First-principles data

DFT (r2SCAN) predicts that Ru₂ZrGe₂ [I4/mmm] has an atomic volume of 16.6 Å^3/atom. DFT (LDA) predicts that an Y dopant on a Hf site (site 2 of 3) in a sheet of ordered Hf₀.₇₅Ti₀.₂₅SSe (site fraction 1/9) (remark: doubtful) has a WF of 6.29 eV. SCAN gives ordered KAuSe₀.₂₅S₁.₇₅ [Imm2] (remark: doubtful: it includes the strain energy of another functional's geometry) a ΔHf of -0.76 eV/atom. hybrid DFT (HSE06) gives a neutral B-on-S antisite (site 2 of 4) in CaB₂S₄ [Cc] (42-atom host supercell) an average outward displacement of the defect's nearest neighbors of -0.116 Å and a largest displacement magnitude among host-lattice atoms of 1.184 Å. vdW-DF gives Zr substituting for Sc in YSc2N3 [P-3m1] (1 in 8) a density of states within about 0.4 eV of the Fermi energy of 0.095 states/eV per atom. AM05 gives Ru₂Mg₂P [C2/m] a density of states within about 0.4 eV of the Fermi energy of 0.378 states/eV per atom. MS1 predicts that a Nb dopant on a Si site in CdI2-type SiS₂ (doped with 6.25% niobium) (remark: doubtful: the cells may differ in a second way, such as a distortion that only some of them made, so their differences needn't come from the stated change) has a theoretical widest band gap in the vicinity of the Fermi level of 0.720 eV and a theoretical highest occupied to lowest unoccupied eigenvalue gap of 0.347 eV. PET-OMat-S+D3(BJ) (machine-learned potential) predicts that In₄HgSb₄Se [Cm] (remark: doubtful) has an atomic volume of 34.1 Å^3/atom.